| Crystal | Symmetry | System | Functional | Result |
|---|---|---|---|---|
| Mg2Sc2Cu | I4/mmm | -1.5% uniaxial strain along [100] | OFR2 | density of electronic states g(E) within roughly 0.2 eV on either side of the Fermi level 0.737 states/eV per atom |
| LaCuGe3 | I4mm, no. 107 | - | BEEF-vdW | density of electronic states g(E) within roughly 0.2 eV on either side of the Fermi level 0.365 states/eV per atom |
| ZrRu2Zn | P4/mmm, no. 123 | - | HSE12s | density of electronic states g(E) within roughly 0.2 eV on either side of the Fermi level 0.544 states/eV per atom; average band velocity magnitude at E_F 5.369 10⁵ m/s; arithmetic mean of the Voigt and Reuss shear moduli 88.25 GPa; Young's modulus E in the Hill approximation 230.5 GPa; c11 296.6 GPa; c12 151.9 GPa |
| PtSi2 | Fm-3m | on the lattice of NiSi2 | vdW-DF2 | density of electronic states g(E) within roughly 0.2 eV on either side of the Fermi level 0.260 states/eV per atom; average band velocity magnitude at E_F 6.675 10⁵ m/s; polarization-averaged intraband plasma energy 5.195 eV; orientation-averaged ρλ product 15.68 10⁻¹⁶ Ω m² |
| Co7Cu | Fm-3m | - | PBEsol | density of electronic states g(E) within roughly 0.2 eV on either side of the Fermi level 1.149 states/eV per atom; spin polarisation of the electronic states near the Fermi level -72.37 %; maximum atom-resolved spin moment 1.646 Bohr magnetons |
| Ag2NiAl3 | P4/mmm, no. 123 | - | HSE06 | density of electronic states g(E) within roughly 0.2 eV on either side of the Fermi level 0.203 states/eV per atom |
| A15 V3Au | - | - | AM05 | density of electronic states g(E) within roughly 0.2 eV on either side of the Fermi level 1.766 states/eV per atom |
| LaCuN | P42/mmc, no. 131 | - | rSCAN | density of electronic states g(E) within roughly 0.2 eV on either side of the Fermi level 0.640 states/eV per atom |